tetragonal La3 P8 Ru8 Y1 (P4/mmm) by DFT-r2SCAN → electron occupation of the 4d subshell per ruthenium atom 7.4, band center ε_4d − E_F of occupied Ru states -3.23 eV, electron occupation of the 3p subshell per phosphorus atom 3.4, band center ε_3p − E_F of occupied P states -4.97 eV
monoclinic S6 Sb3 Sc1 (P21/m) by r2SCAN+rVV10 → energy offset between the first and second valence bands 0.37 eV
hexagonal Ge3 Sr2 Zn1 (P63/mmc) by DFT-r2SCAN → density of electronic states at ε_F 0.093 per eV per atom
Ca2NiCuAs2 (P-6m2) by DFT-r2SCAN → unscreened plasma energy of the conduction electrons 3.57 eV, lowest bare plasma energy over all polarisations 0.64 eV, lowest plasmon frequency 14.15 eV, fraction of incident sunlight absorbed by an opaque specimen 58 %, visible light transmission (VLT) through a 10 nm film 46 %, energy width ΔE of the hyperbolic window 0.33 eV
rhombohedral Ge1 Ta2 V3 (R-3m) by DFT-r2SCAN → imaginary part of the interband dielectric function at 3 eV 17, imaginary part of the interband dielectric function at 5 eV 13
tetragonal Cs4 F10 W1 (I4) by r2SCAN shifted to the HSE06 gap → n_⊥c (λ = 589 nm) 1.51, n (E ∥ c, λ = 589 nm) 1.50
HfZr2PdCu2Al3 (Amm2) by DFT-r2SCAN → average interband ε₂ between 800 and 2500 nm 36
Ba3Sn2N2 (P21/m), 119Sn Mössbauer spectrum by r2SCAN+rVV10 → average isomer shift relative to CaSnO3 or SnO2 2.02 mm/s
orthorhombic Ba1 La1 N1 O1 (Pca21) by DFT-r2SCAN → energy offset between the first and second valence bands 0.12 eV
tetragonal Cu2 Ge1 P1 Sr1 (I4mm) by DFT-r2SCAN → avg. Bader vol. (Sr) 17.2 Å^3, avg. Bader vol. (Cu) 14.2 Å^3, avg. Bader vol. (Ge) 20.1 Å^3, avg. Bader vol. (P) 21.4 Å^3
tetragonal Ir1 Pd1 Si2 Sr1 (I-4m2) by DFT-r2SCAN → CIE 1976 lightness 74, CIE a* 4, b* (CIELAB color) 13, colour coordinate C* (CIELAB) 13
tetragonal Au1 Hf1 Mo1 Zr1 (P4mm) by DFT-r2SCAN (remark: metallic, and in good metals electrons carry most of the heat) → electronic heat conductivity λ_e at 300 K by the Wiedemann–Franz–Lorenz law 28 W/m-K, bulk-to-shear modulus ratio 3.35, longitudinal wave speed c_L 4.18 km s⁻¹, shear-wave speed c_s 1.93 km s⁻¹, v_m 2.17 km s⁻¹, T_Debye 243 K, glass limit of κ_lat 0.63 W/m-K
trigonal Fe1 O6 Sb1 Y1 (P312) by r2SCAN+U → bulk modulus B_0 151 GPa
orthorhombic Ca3 P4 (Fdd2) by DFT-r2SCAN → electron band mass 0.63 m_e
Bi2CuRhO6 (P21/c) by r2SCAN+U → Cu spin moment magnitude (with SOC) 0.61 μ_B, Rh spin moment magnitude (with SOC) 0.27 μ_B, net spin moment with SOC 0.07 μB per formula unit
hexagonal Ba1 Ge1 O4 Zn1 (P63) by r2SCAN shifted to the HSE06 gap → refractive index extrapolated to infinite wavelength 1.75, ion-clamped dielectric constant 3.06, index of refraction at 589 nm 1.77, optical birefringence (λ → ∞) 0.019, birefringence (λ = 589 nm) 0.020, reciprocal dispersive power 43
Tl2TcBr5Cl (I4mm) by r2SCAN+rVV10 → magnetization M 0.00 μB per atom
orthorhombic P1 Ru2 Zn1 (Cmcm) by DFT-r2SCAN → imaginary part of the interband dielectric function at 0.5 eV 23, imaginary part of the interband dielectric function at 0.75 eV 18, imaginary part of the interband dielectric function at 1 eV 16, imaginary part of the interband dielectric function at 1.25 eV 16, imaginary part of the interband dielectric function at 1.5 eV 18, imaginary part of the interband dielectric function at 2 eV 16
hexagonal N2 Si1 Sn1 Ti4 (P-6m2) by DFT-r2SCAN (remark: metallic, and in good metals electrons carry most of the heat) → bulk-to-shear modulus ratio 1.83, longitudinal wave speed c_L 7.18 km s⁻¹, shear-wave speed c_s 4.04 km s⁻¹, v_m 4.49 km s⁻¹, T_Debye 565 K, glass limit of κ_lat 1.5 W/m-K
Pd4CuZn8 (Pmm2) by DFT-r2SCAN → shortest Cu–Zn bond length 2.34 Å, Zn–Zn nearest-neighbor distance 2.55 Å, shortest Pd–Zn bond length 2.56 Å
hexagonal As2 La2 Rh1 (P63/mmc) by r2SCAN+rVV10 → λ at the reflectance dip 440 nm, reflectance at the dip 31 %
cubic Cu1 S1 Se1 (P213) by DFT-r2SCAN → imaginary part of the interband dielectric function at 0.5 eV 28, imaginary part of the interband dielectric function at 0.75 eV 16, imaginary part of the interband dielectric function at 1 eV 8.8, imaginary part of the interband dielectric function at 1.25 eV 6.0, imaginary part of the interband dielectric function at 1.5 eV 3.9, imaginary part of the interband dielectric function at 2 eV 1.4
tetragonal Ga1 Ge2 Sc2 (P4/mbm) by DFT-r2SCAN → magnitude of the Ga quadrupole coupling constant 14.9 MHz, Ga NQR frequency ν_NQR (highest line) 7.44 MHz, V_zz(Ge) -10.8 ×10²¹ V/m², electric field gradient asymmetry η at the germanium nucleus 0.08, magnitude of the Ge quadrupole coupling constant 51.3 MHz, Ge NQR frequency ν_NQR (highest line) 8.54 MHz
C16H14MnN3O4 (P-1) by r2SCAN+rVV10 → avg. Bader vol. (N) 12.8 Å^3, avg. Bader vol. (H) 6.3 Å^3, avg. Bader vol. (Mn) 7.9 Å^3, avg. Bader vol. (C) 9.7 Å^3, avg. Bader vol. (O) 18.2 Å^3
monoclinic Rh1 Sn1 Te1 (P21/c) by DFT-r2SCAN → bulk modulus B_0 102 GPa
tetragonal Ca1 P3 Rh4 (P4/mmm) by DFT-r2SCAN → imaginary part of the interband dielectric function at 3 eV 10, imaginary part of the interband dielectric function at 5 eV 8.9
tetragonal Ca1 Ru1 Sn4 (I4/mcm) by DFT-r2SCAN → R(450 nm) 44 %, R(550 nm) 44 %, R(633 nm) 54 %, R(650 nm) 55 %
Y2IrTe (R3m) by r2SCAN+rVV10 → bulk modulus B_0 79 GPa
monoclinic Au2 Pd8 Y1 (C2/m) by DFT-r2SCAN → elastic constant C46 1.2 GPa
Ca2Pd2Sb (C2/c) by DFT-r2SCAN → unscreened plasma frequency 2.24 eV, Fermi-surface rms average of v_F 3.44 ×10⁵ m/s, ρ_0λ product 36.1 ×10⁻¹⁶ Ω m², min. plasma freq. 2.02 eV, maximum plasma energy ħω_p 2.62 eV, product of bulk resistivity and mean free path (ρ_0λ) along the optimal axis 29.0 ×10⁻¹⁶ Ω m²
triclinic C8H10ClN3O2 (P-1) by r2SCAN+rVV10 → mean atoms-in-molecules (AIM) charge on C 0.56 e, mean atoms-in-molecules (AIM) charge on H 0.29 e, mean atoms-in-molecules (AIM) charge on O -1.25 e, mean atoms-in-molecules (AIM) charge on N -1.34 e, mean atoms-in-molecules (AIM) charge on Cl -0.78 e
tetragonal Mg1 Nd1 Sn1 (I4/mmm) by DFT-r2SCAN → average interband ε₂ between 800 and 2500 nm 22